We ran optB88-vdW on Cu2GeSe3 (#43) (at 6 GPa) and found that its density of states N(E) averaged over approximately E_F ± 0.4 eV is 0.114 states/eV per atom.
We ran MS-B86bl on Ge5SnSe4Te2 (Pmm2) and found that its density of states N(E) averaged over approximately E_F ± 0.4 eV is 0.313 states/eV per atom.
We ran PBEsol+SOC on Co5Al6 (#71) and found that its density of states N(E) averaged over approximately E_F ± 0.4 eV is 0.465 states/eV per atom.
When YNbN2 (#194) is calculated with v2-sregTM, the density of states N(E) averaged over approximately E_F ± 0.4 eV is 0.029 states/eV per atom.
When LiAgCu4Ga2S8 (#38) (at 10 GPa) is calculated with optB88-vdW, the density of states N(E) averaged over approximately E_F ± 0.4 eV is 0.556 states/eV per atom.
When WPS5 (C2/c) is calculated with LDA, the density of states N(E) averaged over approximately E_F ± 0.4 eV is 0.357 states/eV per atom.
We ran PBEsol+SOC on Cm3CdO4 (R-3m) (remark: doubtful) and found that its density of states N(E) averaged over approximately E_F ± 0.4 eV is 0.580 states/eV per atom.
We ran HSE06 on Au2InPd7Sn2 (Cm) (at 20 GPa) and found that its density of states N(E) averaged over approximately E_F ± 0.4 eV is 0.275 states/eV per atom.
We ran AM05 on Ti4Al2Sn5Ge (#8) and found that its density of states N(E) averaged over approximately E_F ± 0.4 eV is 0.459 states/eV per atom.
When TiVO4 (#26) is calculated with LDA, the density of states N(E) averaged over approximately E_F ± 0.4 eV is 0.492 states/eV per atom, the degree of spin polarisation around E_F is 59.01 % and the largest local magnetic moment (spin contribution) is 0.901 μ_B.
When CoCu2Sb8 (#2) is calculated with PBEsol, the density of states N(E) averaged over approximately E_F ± 0.4 eV is 0.438 states/eV per atom.
We ran PBEsol on Fe3B (#121) ((100) plane strained biaxially by -1.2%) and found that its density of states N(E) averaged over approximately E_F ± 0.4 eV is 0.928 states/eV per atom, its degree of spin polarisation around E_F is 3.22 %, its largest local magnetic moment (spin contribution) is 1.777 μ_B, its E(ε) − E(0) is 3.262 meV per atom and its mean biaxial stress (tension positive) is -4.686 GPa.